Computed values

Calculations on Rb2NaCoF6 (space group Fm-3m) with PBEsol+U+V yield a d-projected weight at the valence-band maximum (VBM) within PBEsol+U+V of 24 %, a mean Hubbard parameter U from linear-response calculations of 5.30 eV and a mean extended Hubbard parameter V for metal–ligand pairs (linear response) of 1.48 eV. Calculations on Ba2CoF6 (space group Fm-3m) with PBEsol+U+V yield a d-projected weight at the valence-band maximum (VBM) within PBEsol+U+V of 32 %, a mean Hubbard parameter U from linear-response calculations of 6.78 eV and a mean extended Hubbard parameter V for metal–ligand pairs (linear response) of 1.32 eV. With PBEsol+U+V, we obtain for BeFe(BF4)F3 (space group P1) a d-projected weight at the valence-band maximum (VBM) within PBEsol+U+V of 83 %, a mean Hubbard parameter U from linear-response calculations of 6.87 eV and a mean extended Hubbard parameter V for metal–ligand pairs (linear response) of 1.56 eV. With PBEsol+U+V, we obtain for MnP2O5F2 (space group C2) a d-projected weight at the valence-band maximum (VBM) within PBEsol+U+V of 29 %, a mean Hubbard parameter U from linear-response calculations of 7.18 eV and a mean extended Hubbard parameter V for metal–ligand pairs (linear response) of 1.27 eV.